ramsdellite TiO2 (Pnma), Cr substituting for Ti, 1 in 8
functional: DFT-PBEsol
calculated energy of the lowest unoccupied state relative to the highest occupied state: 0.121 eV

gamma-tellurium(IV) oxide, (100) facet, 10.7 Å film
functional: hybrid DFT (HSE06)
surface energy σ: 0.55 J/m2